Calculated properties

We ran CCSD(T)//ωB97X-D3(BJ) on the gas-phase dissociative ionization e⁻ + InCl(NMe2) → InCl + NMe2⁺ (rearranged) + 2 e⁻ (remark: not checked against measurements) and found that its 0 K thermochemical limit for the reaction is 6.23 eV. We ran CCSD(T)//ωB97X-D3(BJ) on the gas-phase dissociative ionization e⁻ + Hnacnac → CH3NC(CH3)CHC(CH3)NH + CH3⁺ + 2 e⁻ (parent molecule: N,N'-dimethyl-2,4-pentanediimine (enamine)) and found that its 0 K thermochemical limit for the reaction is 12.88 eV. We ran B2GP-PLYP-D3(BJ)//ωB97X-D3(BJ) on the gas-phase dissociative ionization e⁻ + Ni(OH)(iPr-amd) → Ni(iPr-amd) + OH⁺ + 2 e⁻ (iPr-amd: N,N'-diisopropylacetamidinato) (remark: not checked against measurements) and found that its 0 K thermochemical limit for the reaction is 16.34 eV. When gas-phase DEA to AsH₂(hmds) forming AsH₂⁻ + hmds (hmds: bis(trimethylsilyl)amido) is calculated with r²SCAN-D4//ωB97X-D3(BJ) (remark: not checked against measurements), the 0 K thermochemical limit for the reaction is 1.48 eV. When the gas-phase dissociative electron attachment e⁻ + YCl2(NMe2) → YCl(NMe2)⁻ + Cl is calculated with r²SCAN-D4//ωB97X-D3(BJ) (remark: not checked against measurements), the 0 K thermochemical limit for the reaction is 4.56 eV. We ran B2GP-PLYP-D3(BJ)//ωB97X-D3(BJ) on the gas-phase ion-pair formation e⁻ + NbO(OH)(OiPr)2 → NbO(OH)(OiPr)⁻ + OiPr⁺ (rearranged) + e⁻ (remark: not checked against measurements) and found that its 0 K thermochemical limit for the reaction is 9.57 eV. When the gas-phase dissociative ionization e⁻ + ZrF2(NMe2)2 → ZrF2(NMe2) + NMe2⁺ (rearranged) + 2 e⁻ is calculated with PBE0-D3(BJ)//ωB97X-D3(BJ) (remark: not checked against measurements), the 0 K thermochemical limit for the reaction is 9.51 eV. When the gas-phase ion-pair formation e⁻ + CH2NMe2 → NMe2⁺ (rearranged) + CH2⁻ + e⁻ (parent molecule: dimethylaminomethyl radical) is calculated with CCSD(T)//ωB97X-D3(BJ) (remark: not checked against measurements), the 0 K thermochemical limit for the reaction is 9.18 eV. We ran CCSD(T)//ωB97X-D3(BJ) on the gas-phase dissociative electron attachment e⁻ + GeMe2(iPr) → GeMe(iPr)⁻ + CH3 (remark: not checked against measurements) and found that its 0 K thermochemical limit for the reaction is 1.43 eV.